Calculated properties

## rhombohedral Pd<sub>2</sub>AgB (space group R3m, rhombohedral)
PET-OMat-S (machine-learned potential) results
lowest optical phonon at the zone centre (negative if imaginary): 68.29 cm⁻¹

## Co2PtPdSi2 (space group P4mm), +1.5% uniaxial strain along [110]
DFT-HSE06 results
lowest optical phonon at the zone centre (negative if imaginary): 97.33 cm⁻¹